When Ba2CuBr6 (I4/mmm, No. 139) is calculated with r2SCAN, the density of states within about 0.2 eV of the Fermi level is 0.339 states/eV per atom. We ran revTPSS on Ni6SiC2F6 (P-31m, No. 162) (remark: doubtful: it includes the strain energy of another functional's geometry) and found that its energy of formation is -0.68 eV/atom. When ScPtCuZn (F-43m, No. 216) is calculated with LDA, the energy of formation is -0.63 eV/atom. When AgIn2F7 (R-3m, No. 166) (uniaxial [0001] strain of -2.25%) is calculated with HSE06 (remark: doubtful: two programs disagree under PBEsol), the computed band gap is 2.71 eV. When Cs2Sr2AsSb (P4mm) is calculated with M06-2X, the computed smallest direct gap is 3.564 eV. We ran r²SCAN+SOC on Ti2CSn (P63/mmc, No. 194) (fixed Ti2CGe cell) and found that its density of states within about 0.2 eV of the Fermi level is 0.374 states/eV per atom. When Be2SSe (I-42d) (-1% biaxial strain in the (100) plane) is calculated with GLLB-SC, the hole mass (harmonic mean over directions) is 0.469 m_e. When Li2HgSiSSe3 (Cm, No. 8) is calculated with MACE-MPA-0 (machine-learned potential), the lowest optical phonon at the zone centre (negative if imaginary) is 33.28 cm⁻¹. When Rh2CoBi (I4/mmm, No. 139) (spin spiral with a rotation angle of 120°) is calculated with LDA, the computed band gap is 0.00 eV. When Al3BiTe2 (I4/mmm, No. 139) is calculated with LAK, the volume is 26.3 Å³/atom. When ordered In0.625Ga0.375Te (P3m1, No. 156) is calculated with rev-vdW-DF2 (remark: doubtful: the gap is so narrow that the bands may be crossed or inverted), the computed smallest direct gap is 0.120 eV. We ran r²SCAN+D3(BJ) on AuNbS3 (P21/m, No. 11) and found that its onset of strong absorption (10 per μm) is 1.389 eV, its reflectance at 589 nm is 34.74 %, its refractive index at 589 nm is 3.399, its extinction coefficient at 589 nm is 1.218, its refractive index at 193 nm is 1.691 and its extinction coefficient at 193 nm is 2.020.